First-principles data

monoclinic Mo4SSeTe6 (Pm), neutral tellurium vacancy (V(Te)) (site 4 of 6), 24 atoms/cell by rev-vdW-DF2 -> mean outward shift of the defect site's first shell of neighbours -0.093 Å, largest shift of a host atom 0.131 Å
cubic InMo (Pm-3m) by WC -> density of states within about 0.4 eV of the Fermi level 1.180 states/eV per atom, Drude plasma energy (mean over directions) 6.055 eV, resistivity times mean free path, ρλ (mean over directions) 7.320 10⁻¹⁶ Ω m²
trigonal TaNbN (P3m1) by PET-OMAD-S (machine-learned potential) (remark: without LO-TO splitting) -> top optical phonon 570 cm⁻¹
orthorhombic aluminum antimonide (Cmc21), cadmium-on-aluminum substitution (Cd(Al)), (11-20)-oriented, in-plane biaxial strain of +0.5%, 1 of 16 sites doped by DFT (PBEsol) -> lattice constant a 4.332 Å, lattice constant b 7.570 Å, lattice constant c 7.196 Å, mean distance from the doped site to its 4 nearest neighbours 2.764 Å, change in volume per atom -0.061 %